VWS4 [P-6m2], Cr atom occupying a vanadium lattice site, substitution level 1/4; rev-vdW-DF2; spin polarisation in the vicinity of the Fermi level: -12.83 %; cell spin magnetic moment: 0.626 μ_B; largest local spin magnetic moment μ_spin: 0.793 μ_B
FePt2Ga [I4/mmm], (100) surface, 5.8 Å film; HSE06 (remark: doubtful: the cells may be in different spin or electronic states, so their differences needn't come from the stated change); spin polarisation in the vicinity of the Fermi level: 13.41 %; largest local spin magnetic moment μ_spin: 3.577 μ_B
FeRuCaSi2 [I-4m2], neutral missing Si atom, periodic cell with 25 atoms; PBEsol; spin polarisation in the vicinity of the Fermi level: -16.53 %; cell spin magnetic moment: 2.914 μ_B; largest local spin magnetic moment μ_spin: 1.669 μ_B
Pt5NiCu6 [Immm], (001) surface, 5.7 Å film; HSE06; spin polarisation in the vicinity of the Fermi level: -1.67 %; largest local spin magnetic moment μ_spin: 0.919 μ_B
Ga2Ni5Fe(100) slab [I4/mmm], t_film = 9.2 Å; PBEsol (remark: doubtful); spin polarisation in the vicinity of the Fermi level: -31.84 %
GdMg3(110) slab [Fm-3m], t_film = 7.7 Å; LDA (VWN) (remark: not the ground state); spin polarisation in the vicinity of the Fermi level: -34.81 %; largest local spin magnetic moment μ_spin: 7.018 μ_B
Al7Ni4Co3 [Pm], neutral Co-on-Ni antisite (site 1 of 4), periodic cell with 28 atoms; HSE06; spin polarisation in the vicinity of the Fermi level: 14.60 %; cell spin magnetic moment: 8.362 μ_B; largest local spin magnetic moment μ_spin: 1.286 μ_B
CoIrRu2 [P-6m2]; HSE03 (remark: doubtful: the cells may be in different spin or electronic states, so their differences needn't come from the stated change); spin polarisation in the vicinity of the Fermi level: -6.90 %
CuEuSb [P63/mmc], Pb atom occupying a Sb lattice site, substitution level 1/8; HSE06; spin polarisation in the vicinity of the Fermi level: 12.46 %; cell spin magnetic moment: 55.99 μ_B; largest local spin magnetic moment μ_spin: 6.986 μ_B
CoCuCsS2(100) slab [I-4m2], t_film = 3.8 Å; PBEsol (remark: doubtful); spin polarisation in the vicinity of the Fermi level: -37.47 %
V2MnO4 [I41/amd], Ti atom occupying a vanadium lattice site, substitution level 1/8; r2SCAN (remark: not the ground state); spin polarisation in the vicinity of the Fermi level: 91.86 %; cell spin magnetic moment: 35 μ_B; largest local spin magnetic moment μ_spin: 4.184 μ_B
Au9MnMg2 [P4/mmm]; rMS-RPBEl; spin polarisation in the vicinity of the Fermi level: -12.62 %; largest local spin magnetic moment μ_spin: 4.283 μ_B
Al3Fe2Si [Fd-3m], Pt atom occupying a Fe lattice site, substitution level 1/8; mTASK (remark: doubtful); spin polarisation in the vicinity of the Fermi level: 8.03 %; largest local spin magnetic moment μ_spin: 1.944 μ_B
SnCo, thin (10-10)-oriented layer, around 10 angstroms thick, outermost tin swapped out for lead; HSE06; spin polarisation in the vicinity of the Fermi level: 4.02 %; largest local spin magnetic moment μ_spin: 1.603 μ_B
Zn2NiFe(110) slab [P4/mmm], t_film = 3.7 Å; HSE06 (remark: doubtful); spin polarisation in the vicinity of the Fermi level: 28.74 %
VHf2S4Te2 [C2/m], 2D slab, 2-layer stack; BEEF-vdW; spin polarisation in the vicinity of the Fermi level: 79.68 %; largest local spin magnetic moment μ_spin: 1.526 μ_B